First-principles data

dried amorphous SiO2, with strained, exposed Si and 1.4 free OH per nm², C atom (in C4H12NSi; bonded to 3 H and C; one of 2 alike) of reacted SiH2(NEt2)2 (split into C4H12NSi (on O) and C4H10N (on Si)), coverage 0.69 per nm²
functional: r²SCAN ΔSCF on r²SCAN+rVV10 geometries
remark: not checked against measurements; one small patch, and a learned potential made the glass; the surface is metastable, as it has a lower form; other products may be lower
C 1s core-level shift (CLS) relative to C bonded to 3 H and C in gas-phase SiH2(NEt2)2: 0.29 eV

hydroxylated m-HfO₂(1̄11) surface with terminal OH, bridging OH and H₂O coverages of 2.3, 2.3 and 2.3 nm⁻², C atom (in C12H33HfN4; bonded to 2 H, N and C; one of 4 alike) of reacted Hf(NEtMe)4 (turned into C12H33HfN4 (with H from the slab, on Hf and O)), areal coverage of 0.76 per square nanometer
functional: r²SCAN ΔSCF on r²SCAN+rVV10 geometries
remark: not checked against measurements; other products may be lower
C 1s core-level shift with respect to C bound to 2 H, N and C in gaseous TEMAH: -0.34 eV
C 1s initial-state shift vs. C bonded to 2 H, N and C in gas-phase Hf(NEtMe)4: 0.47 eV
core-hole screening contribution to the C 1s BE shift, referenced to C bonded to 2 H, N and C in gaseous tetrakis(ethylmethylamino)hafnium: -0.81 eV